First-principles data

At the r2SCAN level, phosphorus replacing silicon at the interface of C54 TiSi$_{2}$(311) on Si(111) (1.3×10¹⁴ atoms/cm²) (remark: the contact is strongly strained; an idealized interface; this method failed its lab check) shows a site energy w.r.t. the main interface site (substitutional, bulk-like Si) of 0.97 eV, an energy at the substitutional site in the sixth Si atomic layer relative to the main interface site of 0.87 eV, a relative energy (Si site in the 3rd Si atomic layer vs. main interface site) of 0.58 eV, an energy on the substitutional site in the first atomic layer of Si relative to the main interface site of 0.21 eV, a substitutional site energy on the Si site in the first atomic layer of C54-TiSi$_{2}$, relative to the main interface site of 0.00 eV and a segregation-profile energy at the Si site in the bulk-like region of C54-TiSi$_{2}$, zero at the main interface site of 0.24 eV.
At the HSE06 level, La substituting for Ni at the NiSi$_{0.5}$Ge$_{0.5}$(10-1)/Si$_{0.5}$Ge$_{0.5}$(111) interface (1.88×10¹⁴ atoms/cm²) (remark: another sort of site lies lower; a lone dopant may differ; an idealized interface; the same calculation in r2SCAN failed its lab check) shows an energy difference ΔE (Ni site in the 2nd NiSi$_{0.5}$Ge$_{0.5}$ atomic plane minus main interfacial site) of 0.00 eV and an E$_{rel}$ (Ni site, NiSi$_{0.5}$Ge$_{0.5}$ interior, main interface site = 0) of 3.41 eV.
According to HSE06, Sn in place of Si at the interface of NiSi2(111) on Si(111), type A (1.95×10¹⁴ per cm²) (remark: an idealized interface; the same calculation in r2SCAN failed its lab check) has a site energy w.r.t. the main interface site (substitutional, bulk-like Si) of 0.22 eV, a relative energy (Si site in the 3rd Si atomic layer vs. main interface site) of 0.20 eV, an energy with respect to the main interfacial site when replacing silicon in the first atomic layer of NiSi$_{2}$ of 0.00 eV and an E$_{rel}$ (Si site, NiSi$_{2}$ interior, main interface site = 0) of 0.68 eV.
According to HSE06, F interstitial at the graded Si(001)/SiO$_{2}$ interface (1.69×10¹⁴ atoms/cm²) (remark: another sort of site lies lower; a nearly equal site gives another shift; energies inside the insulator are largely the cost of charging the slab; an idealized interface; this method failed its lab check) has a ΔE (interstitial in Si bulk minus main interface site) of 1.43 eV, an interstitial site energy at the interface, referenced to the main interface site of 0.00 eV and a relative energy of the impurity substituting for O at the interface, referenced to the main interface site of -0.31 eV.
At the r2SCAN level, substitutional Al on the Ge/Si site at the NiSi$_{0.5}$Ge$_{0.5}$(10-1)/Si$_{0.5}$Ge$_{0.5}$(111) interface (1.88×10¹⁴ atoms/cm²) (remark: a nearly equal site gives another shift; an idealized interface; this method failed its lab check) shows an E$_{rel}$ (Ge site, Si$_{0.5}$Ge$_{0.5}$ interior, main interface site = 0) of 1.30 eV, an E$_{rel}$ (Si site, Si$_{0.5}$Ge$_{0.5}$ interior, main interface site = 0) of 1.25 eV, an energy change on moving the dopant from the main interface site to the Si site in the sixth atomic layer on the Si$_{0.5}$Ge$_{0.5}$ side of 1.23 eV, an E$_{rel}$ (replacing Si, Si$_{0.5}$Ge$_{0.5}$ atomic layer 3, ref. main interface site) of 1.09 eV, an energy with respect to the main interfacial site when replacing silicon in the first atomic layer of Si$_{0.5}$Ge$_{0.5}$ of 0.83 eV and an energy with respect to the main interfacial site when replacing silicon in the first atomic layer of NiSi$_{0.5}$Ge$_{0.5}$ of 0.04 eV.
At the r2SCAN level, Hf replacing Si at the interface between Si(111) and SiO$_{2}$, abrupt interface structure (1.95×10¹⁴ atoms/cm²) (remark: a nearly equal site gives another shift; energies inside the oxide are probably several eV too high; a lone dopant may differ; an idealized interface; this method failed its lab check) shows a site energy w.r.t. the main interface site (substitutional, bulk-like Si) of 3.98 eV, an energy at the substitutional site in the sixth Si atomic layer relative to the main interface site of 3.96 eV, a relative energy (Si site in the 3rd Si atomic layer vs. main interface site) of 3.66 eV, an energy on the substitutional site in the first atomic layer of Si relative to the main interface site of 2.32 eV, a relative energy of the impurity substituting for Si at the interface, referenced to the main interface site of 0.00 eV and an E$_{rel}$ (Si site, SiO$_{2}$ interior, main interface site = 0) of 0.67 eV.
According to r2SCAN, Sb in place of Ge or Si at the interface of C49-TiSi2(010) on Si0.5Ge0.5(001) (1.62×10¹⁴ per cm²) (remark: a lone dopant may differ; an idealized interface; this method failed its lab check) has a segregation-profile energy at the Si site in the bulk-like region of C49-TiSi$_{2}$, zero at the main interface site of 1.88 eV.
According to r2SCAN, Ge replacing Al, Ga or In at the interface of In$_{0.5}$Al$_{0.5}$P grown on (001) In$_{0.5}$Ga$_{0.5}$P (1.55×10¹⁴ atoms/cm²) has an energy with respect to the main interfacial site when replacing indium in the first atomic layer of In$_{0.5}$Al$_{0.5}$P of 0.02 eV, an E$_{rel}$ (Al site, In$_{0.5}$Al$_{0.5}$P interior, main interface site = 0) of 0.12 eV and an E$_{rel}$ (In site, In$_{0.5}$Al$_{0.5}$P interior, main interface site = 0) of 0.01 eV.
At the HSE06 level, F interstitial at the Y$_{3}$Si$_{5}$(0001)/Si(111) interface (1.3×10¹⁴ atoms/cm²) (remark: an idealized interface; the same calculation in r2SCAN failed its lab check) shows a ΔE (interstitial in Si bulk minus main interface site) of 3.44 eV, an interstitial site energy at the interface, referenced to the main interface site of 0.00 eV and an energy of an interstitial in bulk Y$_{3}$Si$_{5}$ relative to the main interface site of 1.10 eV.
At the r2SCAN level, Mg in place of Ga or In at the interface of In0.25Ga0.75N on GaN(0001) (2.85×10¹⁴ per cm²) shows an E$_{rel}$ (Ga site, GaN interior, main interface site = 0) of 0.10 eV, an energy on the Ga site in the fifth atomic layer of GaN relative to the main interface site of 0.10 eV, an E$_{rel}$ (replacing Ga, GaN atomic layer 3, ref. main interface site) of 0.08 eV, an energy with respect to the main interfacial site when replacing gallium in the first atomic layer of GaN of 0.00 eV, an energy difference ΔE (Ga site in the 2nd In$_{0.25}$Ga$_{0.75}$N atomic plane minus main interfacial site) of 0.05 eV and an energy difference ΔE (In site in the 2nd In$_{0.25}$Ga$_{0.75}$N atomic plane minus main interfacial site) of 0.00 eV.
According to r2SCAN, interstitial copper at an abrupt SiO$_{2}$/Si(001) interface (1.69×10¹⁴ atoms/cm²) (remark: a nearly equal site gives another shift; energies inside the oxide are probably several eV too high; an idealized interface; this method failed its lab check) has a ΔE (interstitial in Si bulk minus main interface site) of -0.10 eV, an interstitial site energy at the interface, referenced to the main interface site of 0.00 eV, an E$_{rel}$ (O site, SiO$_{2}$ interior, main interface site = 0) of 1.21 eV and an energy of an interstitial in bulk SiO$_{2}$ relative to the main interface site of 1.79 eV.
At the r2SCAN level, In replacing Ge or Si at the interface between Si$_{0.5}$Ge$_{0.5}$ and the Si(111) substrate (1.95×10¹⁴ atoms/cm²) (remark: the alloy is an ordered stand-in) shows a site energy w.r.t. the main interface site (substitutional, bulk-like Si) of 0.23 eV, an energy at the substitutional site in the sixth Si atomic layer relative to the main interface site of 0.23 eV, a relative energy (Si site in the 3rd Si atomic layer vs. main interface site) of 0.21 eV, an energy on the substitutional site in the first atomic layer of Si relative to the main interface site of 0.14 eV, an energy with respect to the main interfacial site when replacing germanium in the first atomic layer of Si$_{0.5}$Ge$_{0.5}$ of 0.04 eV and an energy with respect to the main interfacial site when replacing silicon in the first atomic layer of Si$_{0.5}$Ge$_{0.5}$ of 0.03 eV.
According to r2SCAN, the Fe-on-Al or Fe-on-Ga substitutional defect at the interface of Al$_{0.25}$Ga$_{0.75}$N on (0001) GaN (2.85×10¹⁴ atoms/cm²) has an E$_{rel}$ (Ga site, Al$_{0.25}$Ga$_{0.75}$N interior, main interface site = 0) of 0.00 eV.
According to HSE06, S replacing Si at the interface between Si(001) and SiO$_{2}$, model with interface roughness (1.69×10¹⁴ atoms/cm²) (remark: another sort of site lies lower; energies inside the oxide are probably several eV too high; a lone dopant may differ; an idealized interface; this method failed its lab check) has a site energy w.r.t. the main interface site (substitutional, bulk-like Si) of 1.52 eV, a relative energy (Si site in the 2nd Si atomic layer vs. main interface site) of 0.00 eV, a relative energy of the impurity substituting for O at the interface, referenced to the main interface site of -1.40 eV and an E$_{rel}$ (Si site, SiO$_{2}$ interior, main interface site = 0) of 8.51 eV.
According to r2SCAN, platinum impurity on the Ti site at the C49 TiSi$_{2}$(010)/Si$_{0.5}$Ge$_{0.5}$(001) interface (1.62×10¹⁴ atoms/cm²) (remark: another sort of site lies lower; an idealized interface; this method failed its lab check) has a segregation-profile energy at the Si site in the bulk-like region of C49-TiSi$_{2}$, zero at the main interface site of 0.68 eV.
At the r2SCAN level, tellurium substituted for germanium or silicon at the interface of Ge grown on Si(001) (1.69×10¹⁴ atoms/cm²) shows a site energy w.r.t. the main interface site (substitutional, bulk-like Ge) of 0.12 eV.